Simulation summary

| Compound | Space group | System | Functional | Remark | Result |
|---|---|---|---|---|---|
| TiNbN2 | P4/mmm, No. 123 | +1.5% biaxial strain in the (001) plane, other dimensions held | PBE | - | D(E) averaged from about 0.2 eV below to about 0.2 eV above EF 0.492 states/eV per atom; average band velocity magnitude at EF 7.492 10⁵ m/s; ΔE vs. the undeformed cell 9.113 meV atom⁻¹; average in-plane normal stress (+ tensile, − compressive) 10.19 GPa |
| WS2 | - | two-dimensional crystal | HSE06@PBE | - | calculated minimum direct band gap 2.492 eV |
| TiSSe | - | two-dimensional crystal, +3% biaxial strain in its plane | GFN1-xTB (tight binding) | without LO-TO splitting | highest optical phonon frequency at Γ 284 cm-1 |
| BaSrHfZrO6 | F-43m, No. 216 | - | PBEsol | - | mean atomic volume 14.2 Å^3/atom |